We ran TASK on a vacancy on the Si site near the SiO2-on-4H-SiC(1-100) interface (in 4H-SiC, 2.8 Å from interface 1, site coordinated by 4 C) (remark: one site in one model; shallow levels aren't counted; the defect moves or rebonds away from this site) and found that its stable charge with the Fermi level at the VBM of 4H-SiC is 2 e and its stable charge with the Fermi level at the CBM of 4H-SiC is -3 e.